crystal	symmetry	functional	calculated Kane energy parameter of the lowest vertical band-to-band transition [eV]
SeTe2	P63mc, hexagonal	r2SCAN	1.81